{"formula": "Ir at an Hf site in a-Hf₄₁Si₁₁N₄₈", "case": "averaged over the different sites", "xc": "r²SCAN", "remark": "not checked against measurements; a learned potential made the glass; some hops don't start from their lowest state; only 1 site gave a value; sites were chosen for an easy hop of the host's atom", "impurity–vacancy binding energy with a neighboring V_Hf (positive values mean attraction) [eV]": -0.42, "activation energy of the vacancy hop relative to that of Hf itself (difference in barriers minus vacancy binding) [eV]": -0.18}